DFT results

Calculations on ordered BaZr0.5Ti0.5S3 in I4/m with r2SCAN yield an electronic dielectric constant of 11.47.
Calculations on AuBaPb2Tl in I4mm with r2SCAN yield a net spin moment of 0.00 μB/atom.